{"compound": "wurtzite GaN", "space_group": "P63mc", "system": "Mg on Ga's site next to a vacancy of Ga, charge -1, spin 3/2, about C1 symmetry, nucleus: Ga with 4 N at 1.93 to 1.95 Å, 5.15 Å from the atom with the most spin", "method": "HSE", "remark": "the isotropic part lacks core polarization", "isotropic ⁶⁹Ga hyperfine coupling a [MHz]": -33.0, "axial ⁶⁹Ga hyperfine coupling b (A∥ = a + 2b) [MHz]": 1.04}